Computed values

r²SCAN predicts that a free-standing (110) slab, 2.95 nm thick, of Si2W (space group I4/mmm) (13-atomic-layer-thick film) has a relaxed interlayer spacing (layers 1 and 2 from the top) of 2.248 Å, a relaxed interlayer spacing (layers 2 and 3 from the top) of 2.277 Å and a relaxed interlayer spacing (layers 3 and 4 from the top) of 2.271 Å.
r²SCAN predicts that a free-standing (100) slab, 1.26 nm thick, of AlCu3 (space group Pmmn) (setting with b longer than a, 6-atomic-layer film) has a relaxed interlayer spacing (layers 1 and 2 from the top) of 2.111 Å, a relaxed interlayer spacing (layers 2 and 3 from the top) of 2.096 Å and a relaxed interlayer spacing (layers 3 and 4 from the top) of 2.098 Å.
r²SCAN gives a free-standing (110) slab, 3.11 nm thick, of Al2Cu (space group I4/mcm) (ordered nitrogen adsorption at 4.9 atoms/nm² on the upper face of a slab of 29 atomic planes, each side ending in Al initially 1.35 Å from the Al plane beneath) a relaxed interlayer spacing (layers 1 and 2 from the top) of 1.257 Å, a relaxed interlayer spacing (layers 2 and 3 from the top) of 0.980 Å and a relaxed interlayer spacing (layers 3 and 4 from the top) of 0.819 Å.
r²SCAN predicts that a free-standing (110) slab, 1.87 nm thick, of NTa (space group Fm-3m) (12-atomic-layer-thick film) (remark: magnetic here, unlike the bulk, perhaps spuriously) has a relaxed interlayer spacing (layers 1 and 2 from the top) of 1.404 Å, a relaxed interlayer spacing (layers 2 and 3 from the top) of 1.590 Å and a relaxed interlayer spacing (layers 3 and 4 from the top) of 1.559 Å.
r²SCAN predicts that a free-standing 1.14 nm thick (001) film of TaP (space group I41md) (8 atomic layers, unlike faces with the top one Ta-terminated, with 9 H atoms/nm² adsorbed in an ordered layer on the top face) has a relaxed interlayer spacing (layers 1 and 2 from the top) of 0.903 Å, a relaxed interlayer spacing (layers 2 and 3 from the top) of 1.893 Å and a relaxed interlayer spacing (layers 3 and 4 from the top) of 0.969 Å.
r²SCAN predicts that a free-standing (0001) slab, 2.45 nm thick, of NTa2 (space group P-3m1) (slab of 15 atomic layers cleaved to leave Ta 1.26 Å above the underlying N plane on each face) has a relaxed interlayer spacing (layers 1 and 2 from the top) of 1.238 Å, a relaxed interlayer spacing (layers 2 and 3 from the top) of 1.234 Å and a relaxed interlayer spacing (layers 3 and 4 from the top) of 2.364 Å.
PBEsol gives a free-standing (111) slab, 1.13 nm thick, of Pt (space group Fm-3m) (5 atomic layers thick, top surface covered by an ordered chlorine overlayer at 7.5 atoms nm⁻²) a relaxed interlayer spacing (layers 1 and 2 from the top) of 2.269 Å, a relaxed interlayer spacing (layers 2 and 3 from the top) of 2.245 Å and a relaxed interlayer spacing (layers 3 and 4 from the top) of 2.246 Å.
r²SCAN gives a free-standing (110) slab, 1.21 nm thick, of Rh (space group Fm-3m) (9 atomic layers thick, top surface covered by an ordered nitrogen overlayer at 9.8 atoms nm⁻²) (remark: magnetic here, unlike the bulk, perhaps spuriously) a relaxed interlayer spacing (layers 1 and 2 from the top) of 1.597 Å, a relaxed interlayer spacing (layers 2 and 3 from the top) of 1.421 Å and a relaxed interlayer spacing (layers 3 and 4 from the top) of 1.317 Å.
r²SCAN predicts that a free-standing (111) slab, 0.76 nm thick, of CoSi (space group P213) (asymmetric 12-layer slab, Co-terminated top cut 0.71 Å above the underlying Si layer, ordered Cl adlayer of 3 atoms nm⁻² on top) (remark: magnetic here, unlike the bulk, perhaps spuriously) has a relaxed interlayer spacing (layers 1 and 2 from the top) of 0.528 Å, a relaxed interlayer spacing (layers 2 and 3 from the top) of 0.812 Å and a relaxed interlayer spacing (layers 3 and 4 from the top) of 0.852 Å.
r²SCAN predicts that a free-standing (10-10) slab, 0.46 nm thick, of Al3Ir (space group P63/mmc) (4 atomic planes thick, aluminum outermost on each side) (remark: partly reconstructed from the ideal cut) has a relaxed interlayer spacing (layers 1 and 2 from the top) of 1.180 Å, a relaxed interlayer spacing (layers 2 and 3 from the top) of 1.220 Å and a relaxed interlayer spacing (layers 3 and 4 from the top) of 1.180 Å.
r²SCAN predicts that a free-standing (111) slab, 1.19 nm thick, of Ag (space group Fm-3m) (5 atomic layers thick, top surface covered by an ordered oxygen overlayer at 6.9 atoms nm⁻²) (remark: magnetic here, unlike the bulk, perhaps spuriously) has a relaxed interlayer spacing (layers 1 and 2 from the top) of 2.370 Å, a relaxed interlayer spacing (layers 2 and 3 from the top) of 2.363 Å and a relaxed interlayer spacing (layers 3 and 4 from the top) of 2.369 Å.
r²SCAN gives a free-standing (100) slab, 0.74 nm thick, of Ni2Si (space group Pnma) (18-atomic-layer slab with two Ni-terminated surfaces, each cleaved 0.63 Å above the underlying Ni layer) a relaxed interlayer spacing (layers 1 and 2 from the top) of 0.620 Å, a relaxed interlayer spacing (layers 2 and 3 from the top) of 0.049 Å and a relaxed interlayer spacing (layers 3 and 4 from the top, negative as they have swapped) of -0.042 Å.
r²SCAN predicts that a free-standing (0001) slab, 1.03 nm thick, of Al3Pd2 (space group P-3m1) (slab of 10 atomic layers cleaved to leave Al 1.02 Å above the underlying Pd plane on each face) has a relaxed interlayer spacing (layers 1 and 2 from the top) of 0.854 Å, a relaxed interlayer spacing (layers 2 and 3 from the top) of 0.719 Å and a relaxed interlayer spacing (layers 3 and 4 from the top) of 0.986 Å.
PBEsol predicts that a free-standing (100) slab, 2.94 nm thick, of Co (space group Fm-3m) (17-atomic-layer-thick film) has a relaxed interlayer spacing (layers 1 and 2 from the top) of 1.663 Å, a relaxed interlayer spacing (layers 2 and 3 from the top) of 1.757 Å and a relaxed interlayer spacing (layers 3 and 4 from the top) of 1.725 Å.